the study of a defect (r2SCAN, against HSE06's band edges) predicts that interstitial Co in MgGa2GeN4 [I-42m] has a defect formation energy E_f (E_F at midgap, most favorable chemical potentials) of 4.19 eV and a formation energy of the interstitial with the Fermi level at midgap, referenced to the pure element of 4.01 eV.